Relaxed structures from a DFT study of Al(hfac)(CH3)2 adsorbed on Rh(100)

They can include metastable forms and reference structures, such as a clean host or a free molecule. Learned potentials proposed many of the starting structures, and made any amorphous part.

A slab (AlC7F6H7O2Rh125), relaxed in rev-vdW-DF2 with the first 75 atoms held:
148
Lattice="13.4753 0 0 0 13.4753 0 0 0 25" pbc="T T F"
Rh 0 0 6
Rh 2.695 0 6
Rh 5.39 0 6
Rh 8.085 0 6
Rh 10.78 0 6
Rh 0 2.695 6
Rh 2.695 2.695 6
Rh 5.39 2.695 6
Rh 8.085 2.695 6
Rh 10.78 2.695 6
Rh 0 5.39 6
Rh 2.695 5.39 6
Rh 5.39 5.39 6
Rh 8.085 5.39 6
Rh 10.78 5.39 6
Rh 0 8.085 6
Rh 2.695 8.085 6
Rh 5.39 8.085 6
Rh 8.085 8.085 6
Rh 10.78 8.085 6
Rh 0 10.78 6
Rh 2.695 10.78 6
Rh 5.39 10.78 6
Rh 8.085 10.78 6
Rh 10.78 10.78 6
Rh 1.348 1.348 7.906
Rh 4.043 1.348 7.906
Rh 6.738 1.348 7.906
Rh 9.433 1.348 7.906
Rh 12.128 1.348 7.906
Rh 1.348 4.043 7.906
Rh 4.043 4.043 7.906
Rh 6.738 4.043 7.906
Rh 9.433 4.043 7.906
Rh 12.128 4.043 7.906
Rh 1.348 6.738 7.906
Rh 4.043 6.738 7.906
Rh 6.738 6.738 7.906
Rh 9.433 6.738 7.906
Rh 12.128 6.738 7.906
Rh 1.348 9.433 7.906
Rh 4.043 9.433 7.906
Rh 6.738 9.433 7.906
Rh 9.433 9.433 7.906
Rh 12.128 9.433 7.906
Rh 1.348 12.128 7.906
Rh 4.043 12.128 7.906
Rh 6.738 12.128 7.906
Rh 9.433 12.128 7.906
Rh 12.128 12.128 7.906
Rh 0 0 9.811
Rh 2.695 0 9.811
Rh 5.39 0 9.811
Rh 8.085 0 9.811
Rh 10.78 0 9.811
Rh 0 2.695 9.811
Rh 2.695 2.695 9.811
Rh 5.39 2.695 9.811
Rh 8.085 2.695 9.811
Rh 10.78 2.695 9.811
Rh 0 5.39 9.811
Rh 2.695 5.39 9.811
Rh 5.39 5.39 9.811
Rh 8.085 5.39 9.811
Rh 10.78 5.39 9.811
Rh 0 8.085 9.811
Rh 2.695 8.085 9.811
Rh 5.39 8.085 9.811
Rh 8.085 8.085 9.811
Rh 10.78 8.085 9.811
Rh 0 10.78 9.811
Rh 2.695 10.78 9.811
Rh 5.39 10.78 9.811
Rh 8.085 10.78 9.811
Rh 10.78 10.78 9.811
Rh 12.128 1.348 11.732
Rh 1.343 1.352 11.728
Rh 4.043 1.35 11.728
Rh 6.738 1.35 11.728
Rh 9.437 1.353 11.728
Rh 4.037 4.04 11.728
Rh 6.744 4.04 11.728
Rh 1.365 6.721 11.695
Rh 4.052 6.733 11.713
Rh 6.728 6.733 11.713
Rh 9.415 6.721 11.695
Rh 12.128 6.732 11.728
Rh 1.341 9.443 11.725
Rh 4.047 9.443 11.713
Rh 6.733 9.443 11.713
Rh 9.439 9.443 11.725
Rh 1.332 12.12 11.746
Rh 4.039 12.134 11.726
Rh 6.741 12.134 11.726
Rh 9.448 12.12 11.746
Rh 1.327 4.059 11.755
Rh 9.453 4.059 11.755
Rh 12.128 4.062 11.767
Rh 12.128 9.433 11.751
Rh 12.128 12.096 11.783
Rh 2.715 5.393 13.548
Rh 8.065 5.393 13.548
Rh 0.111 8.076 13.526
Rh 2.742 8.093 13.52
Rh 5.39 8.088 13.546
Rh 8.038 8.093 13.52
Rh 10.669 8.076 13.526
Rh 2.707 10.785 13.543
Rh 8.073 10.785 13.543
Rh 0.002 0.014 13.56
Rh 2.693 0.006 13.553
Rh 5.39 -0.001 13.555
Rh 8.088 0.006 13.553
Rh 10.778 0.014 13.559
Rh -0.001 2.689 13.564
Rh 2.69 2.694 13.556
Rh 5.39 2.7 13.555
Rh 8.09 2.694 13.556
Rh 10.782 2.689 13.564
Rh 5.39 5.392 13.553
Rh 5.39 10.781 13.554
Rh 0.035 5.439 13.733
Rh 10.745 5.439 13.734
Rh 0.016 10.774 13.744
Rh 10.764 10.774 13.744
Al 12.127 9.144 15.257
C 13.398 6.39 15.65
O 10.817 7.777 15.633
O 13.436 7.776 15.632
C 12.126 5.69 15.664
C 10.854 6.391 15.651
C 0.231 10.657 15.899
C 10.553 10.66 15.899
H 1.306 10.461 16.017
H 9.477 10.466 16.018
H 12.126 4.707 16.139
H 10.819 11.674 16.224
H 13.443 11.671 16.225
F 2.208 6.347 16.381
F 8.569 6.349 16.384
F 1.012 4.543 16.718
F 9.764 4.545 16.72
C 0.962 5.893 16.654
C 9.815 5.895 16.655
H 10.989 9.994 16.696
H 13.27 9.99 16.695
F 0.648 6.343 17.902
F 10.13 6.344 17.903

A slab (AlC7F6H7O2Rh125), relaxed in rev-vdW-DF2 with the first 75 atoms held:
148
Lattice="13.4753 0 0 0 13.4753 0 0 0 25" pbc="T T F"
Rh 0 0 6
Rh 2.695 0 6
Rh 5.39 0 6
Rh 8.085 0 6
Rh 10.78 0 6
Rh 0 2.695 6
Rh 2.695 2.695 6
Rh 5.39 2.695 6
Rh 8.085 2.695 6
Rh 10.78 2.695 6
Rh 0 5.39 6
Rh 2.695 5.39 6
Rh 5.39 5.39 6
Rh 8.085 5.39 6
Rh 10.78 5.39 6
Rh 0 8.085 6
Rh 2.695 8.085 6
Rh 5.39 8.085 6
Rh 8.085 8.085 6
Rh 10.78 8.085 6
Rh 0 10.78 6
Rh 2.695 10.78 6
Rh 5.39 10.78 6
Rh 8.085 10.78 6
Rh 10.78 10.78 6
Rh 1.348 1.348 7.906
Rh 4.043 1.348 7.906
Rh 6.738 1.348 7.906
Rh 9.433 1.348 7.906
Rh 12.128 1.348 7.906
Rh 1.348 4.043 7.906
Rh 4.043 4.043 7.906
Rh 6.738 4.043 7.906
Rh 9.433 4.043 7.906
Rh 12.128 4.043 7.906
Rh 1.348 6.738 7.906
Rh 4.043 6.738 7.906
Rh 6.738 6.738 7.906
Rh 9.433 6.738 7.906
Rh 12.128 6.738 7.906
Rh 1.348 9.433 7.906
Rh 4.043 9.433 7.906
Rh 6.738 9.433 7.906
Rh 9.433 9.433 7.906
Rh 12.128 9.433 7.906
Rh 1.348 12.128 7.906
Rh 4.043 12.128 7.906
Rh 6.738 12.128 7.906
Rh 9.433 12.128 7.906
Rh 12.128 12.128 7.906
Rh 0 0 9.811
Rh 2.695 0 9.811
Rh 5.39 0 9.811
Rh 8.085 0 9.811
Rh 10.78 0 9.811
Rh 0 2.695 9.811
Rh 2.695 2.695 9.811
Rh 5.39 2.695 9.811
Rh 8.085 2.695 9.811
Rh 10.78 2.695 9.811
Rh 0 5.39 9.811
Rh 2.695 5.39 9.811
Rh 5.39 5.39 9.811
Rh 8.085 5.39 9.811
Rh 10.78 5.39 9.811
Rh 0 8.085 9.811
Rh 2.695 8.085 9.811
Rh 5.39 8.085 9.811
Rh 8.085 8.085 9.811
Rh 10.78 8.085 9.811
Rh 0 10.78 9.811
Rh 2.695 10.78 9.811
Rh 5.39 10.78 9.811
Rh 8.085 10.78 9.811
Rh 10.78 10.78 9.811
Rh 4.026 1.337 11.74
Rh 12.145 1.337 11.742
Rh 6.737 1.352 11.717
Rh 9.434 1.352 11.718
Rh 1.348 4.041 11.726
Rh 4.04 4.039 11.726
Rh 6.739 4.047 11.725
Rh 9.433 4.046 11.726
Rh 12.133 4.037 11.729
Rh 1.348 6.741 11.719
Rh 4.045 6.741 11.722
Rh 6.739 6.739 11.728
Rh 9.431 6.738 11.727
Rh 12.125 6.739 11.722
Rh 1.349 9.439 11.744
Rh 4.03 9.444 11.741
Rh 6.733 9.433 11.726
Rh 9.436 9.432 11.726
Rh 12.138 9.441 11.738
Rh 1.349 12.131 11.744
Rh 4.043 12.124 11.735
Rh 6.739 12.128 11.72
Rh 9.431 12.128 11.719
Rh 12.126 12.124 11.733
Rh 1.347 1.325 11.773
Rh 5.419 0.015 13.54
Rh 10.751 0.013 13.54
Rh 2.697 8.07 13.548
Rh 13.473 8.069 13.547
Rh 5.413 10.776 13.548
Rh 10.758 10.776 13.548
Rh 2.738 0.02 13.628
Rh 8.085 0 13.55
Rh 13.43 0.011 13.627
Rh 2.73 2.726 13.564
Rh 5.404 2.702 13.552
Rh 8.085 2.694 13.551
Rh 10.765 2.701 13.553
Rh 13.442 2.727 13.575
Rh 0.002 5.403 13.552
Rh 2.694 5.402 13.552
Rh 5.388 5.391 13.554
Rh 8.085 5.391 13.555
Rh 10.782 5.391 13.554
Rh 5.391 8.081 13.552
Rh 8.085 8.09 13.554
Rh 10.779 8.08 13.551
Rh 8.085 10.781 13.551
Rh 2.721 10.779 13.684
Rh 13.449 10.776 13.666
H 0.322 2.379 15.587
H 2.176 2.468 15.59
C 1.37 10.792 15.64
C 0.065 11.452 15.64
C 2.652 11.488 15.652
O 0.005 12.841 15.706
O 2.68 12.877 15.71
H 1.381 9.769 16.02
C 1.262 2.188 16.179
F 4.972 11.346 16.253
F 11.229 11.258 16.26
F 3.752 9.543 16.525
F 12.49 9.478 16.509
C 12.486 10.831 16.561
C 3.728 10.895 16.568
Al 1.326 0.272 16.672
H 1.224 2.908 17.013
F 3.514 11.247 17.859
F 12.704 11.179 17.853
C 1.341 13.318 18.576
H 1.359 12.248 18.817
H 0.449 0.275 19.057
H 2.222 0.303 19.052

A slab (AlC7F6H7O2Rh125), relaxed in rev-vdW-DF2 with the first 75 atoms held:
148
Lattice="13.4753 0 0 0 13.4753 0 0 0 25" pbc="T T F"
Rh 0 0 6
Rh 2.695 0 6
Rh 5.39 0 6
Rh 8.085 0 6
Rh 10.78 0 6
Rh 0 2.695 6
Rh 2.695 2.695 6
Rh 5.39 2.695 6
Rh 8.085 2.695 6
Rh 10.78 2.695 6
Rh 0 5.39 6
Rh 2.695 5.39 6
Rh 5.39 5.39 6
Rh 8.085 5.39 6
Rh 10.78 5.39 6
Rh 0 8.085 6
Rh 2.695 8.085 6
Rh 5.39 8.085 6
Rh 8.085 8.085 6
Rh 10.78 8.085 6
Rh 0 10.78 6
Rh 2.695 10.78 6
Rh 5.39 10.78 6
Rh 8.085 10.78 6
Rh 10.78 10.78 6
Rh 1.348 1.348 7.906
Rh 4.043 1.348 7.906
Rh 6.738 1.348 7.906
Rh 9.433 1.348 7.906
Rh 12.128 1.348 7.906
Rh 1.348 4.043 7.906
Rh 4.043 4.043 7.906
Rh 6.738 4.043 7.906
Rh 9.433 4.043 7.906
Rh 12.128 4.043 7.906
Rh 1.348 6.738 7.906
Rh 4.043 6.738 7.906
Rh 6.738 6.738 7.906
Rh 9.433 6.738 7.906
Rh 12.128 6.738 7.906
Rh 1.348 9.433 7.906
Rh 4.043 9.433 7.906
Rh 6.738 9.433 7.906
Rh 9.433 9.433 7.906
Rh 12.128 9.433 7.906
Rh 1.348 12.128 7.906
Rh 4.043 12.128 7.906
Rh 6.738 12.128 7.906
Rh 9.433 12.128 7.906
Rh 12.128 12.128 7.906
Rh 0 0 9.811
Rh 2.695 0 9.811
Rh 5.39 0 9.811
Rh 8.085 0 9.811
Rh 10.78 0 9.811
Rh 0 2.695 9.811
Rh 2.695 2.695 9.811
Rh 5.39 2.695 9.811
Rh 8.085 2.695 9.811
Rh 10.78 2.695 9.811
Rh 0 5.39 9.811
Rh 2.695 5.39 9.811
Rh 5.39 5.39 9.811
Rh 8.085 5.39 9.811
Rh 10.78 5.39 9.811
Rh 0 8.085 9.811
Rh 2.695 8.085 9.811
Rh 5.39 8.085 9.811
Rh 8.085 8.085 9.811
Rh 10.78 8.085 9.811
Rh 0 10.78 9.811
Rh 2.695 10.78 9.811
Rh 5.39 10.78 9.811
Rh 8.085 10.78 9.811
Rh 10.78 10.78 9.811
Rh 6.733 1.347 11.726
Rh 9.436 1.347 11.726
Rh 1.348 1.354 11.744
Rh 4.031 1.357 11.74
Rh 12.139 1.357 11.739
Rh 1.347 4.046 11.744
Rh 4.044 4.039 11.734
Rh 6.739 4.043 11.72
Rh 9.43 4.043 11.719
Rh 12.126 4.039 11.733
Rh 4.025 6.727 11.741
Rh 6.737 6.742 11.717
Rh 9.433 6.742 11.717
Rh 12.145 6.728 11.741
Rh 1.348 9.431 11.726
Rh 4.039 9.429 11.727
Rh 6.738 9.437 11.725
Rh 9.432 9.437 11.725
Rh 12.133 9.428 11.728
Rh 1.348 12.132 11.719
Rh 4.045 12.13 11.722
Rh 6.739 12.129 11.728
Rh 9.431 12.128 11.727
Rh 12.125 12.13 11.722
Rh 1.347 6.715 11.773
Rh 5.412 2.691 13.549
Rh 10.757 2.691 13.548
Rh 5.418 5.404 13.54
Rh 10.751 5.404 13.54
Rh 2.697 13.46 13.548
Rh 13.473 13.46 13.547
Rh 8.085 0.005 13.554
Rh 8.085 2.696 13.551
Rh 2.739 5.407 13.628
Rh 8.085 5.391 13.55
Rh 13.43 5.405 13.626
Rh 2.729 8.116 13.566
Rh 5.404 8.091 13.553
Rh 8.085 8.084 13.551
Rh 10.765 8.091 13.553
Rh 13.441 8.117 13.572
Rh 0.002 10.793 13.552
Rh 2.693 10.792 13.552
Rh 5.388 10.781 13.554
Rh 8.085 10.781 13.555
Rh 10.782 10.781 13.554
Rh 5.391 13.47 13.551
Rh 10.779 13.47 13.551
Rh 2.72 2.693 13.675
Rh 13.448 2.692 13.675
C 1.341 2.708 15.64
C 0.046 3.383 15.646
C 2.633 3.388 15.646
H 0.369 7.792 15.589
H 2.223 7.842 15.59
O 0.001 4.772 15.707
O 2.676 4.777 15.708
H 1.343 1.685 16.02
C 1.303 7.579 16.18
F 4.949 3.219 16.256
F 11.206 3.216 16.257
F 3.708 1.428 16.517
F 12.445 1.423 16.515
C 3.699 2.781 16.565
C 12.456 2.776 16.564
Al 1.336 5.663 16.671
H 1.282 8.299 17.015
F 3.484 3.13 17.857
F 12.673 3.124 17.856
C 1.348 5.23 18.575
H 1.349 4.16 18.814
H 2.237 5.676 19.049
H 0.464 5.678 19.059
